Calculated properties

Formula & Symmetry & Method & Result \\
\hline
SnPt2La5 & I4/mcm & r2SCAN & plasma energy 2.20 eV; root-mean-square Fermi velocity 2.58 ×10⁵ m/s; product of resistivity and mean free path 28.7 ×10⁻¹⁶ Ω m²; minimum plasma energy ħω_p 1.89 eV; maximum plasma frequency 2.33 eV; resistivity scaling figure of merit ρλ for the best axis 26.1 ×10⁻¹⁶ Ω m² \\
Ru2SmB2 & Fddd & r2SCAN & plasma energy 2.87 eV; root-mean-square Fermi velocity 3.72 ×10⁵ m/s; product of resistivity and mean free path 24.6 ×10⁻¹⁶ Ω m²; minimum plasma energy ħω_p 1.94 eV; maximum plasma frequency 3.36 eV; resistivity scaling figure of merit ρλ for the best axis 19.5 ×10⁻¹⁶ Ω m² \\
InNi4La2Ge3 & P-4m2 & r2SCAN & plasma energy 4.06 eV; root-mean-square Fermi velocity 4.03 ×10⁵ m/s; product of resistivity and mean free path 13.3 ×10⁻¹⁶ Ω m²; minimum plasma energy ħω_p 3.25 eV; maximum plasma frequency 4.40 eV; resistivity scaling figure of merit ρλ for the best axis 10.8 ×10⁻¹⁶ Ω m² \\
Al3PtTa2 & R-3m & r2SCAN & plasma energy 3.94 eV; root-mean-square Fermi velocity 4.84 ×10⁵ m/s; product of resistivity and mean free path 16.1 ×10⁻¹⁶ Ω m²; minimum plasma energy ħω_p 3.79 eV; maximum plasma frequency 4.22 eV; resistivity scaling figure of merit ρλ for the best axis 15.1 ×10⁻¹⁶ Ω m² \\
GaNb6Ta & Pm-3 & r2SCAN & plasma energy 3.03 eV; root-mean-square Fermi velocity 2.98 ×10⁵ m/s; product of resistivity and mean free path 17.0 ×10⁻¹⁶ Ω m² \\
ZrSiSb2 & Pm & r2SCAN & plasma energy 1.09 eV; root-mean-square Fermi velocity 5.04 ×10⁵ m/s; product of resistivity and mean free path 224 ×10⁻¹⁶ Ω m²; minimum plasma energy ħω_p 0.70 eV; maximum plasma frequency 1.40 eV; resistivity scaling figure of merit ρλ for the best axis 150 ×10⁻¹⁶ Ω m² \\
CrB-type NiB & - & r2SCAN & plasma energy 5.09 eV; root-mean-square Fermi velocity 5.47 ×10⁵ m/s; product of resistivity and mean free path 10.9 ×10⁻¹⁶ Ω m²; minimum plasma energy ħω_p 4.30 eV; maximum plasma frequency 5.72 eV; resistivity scaling figure of merit ρλ for the best axis 8.69 ×10⁻¹⁶ Ω m² \\
ZnAgCa2 & P4/mmm & r2SCAN & plasma energy 6.09 eV; root-mean-square Fermi velocity 7.04 ×10⁵ m/s; product of resistivity and mean free path 10.2 ×10⁻¹⁶ Ω m²; minimum plasma energy ħω_p 5.85 eV; maximum plasma frequency 6.21 eV; resistivity scaling figure of merit ρλ for the best axis 10.0 ×10⁻¹⁶ Ω m² \\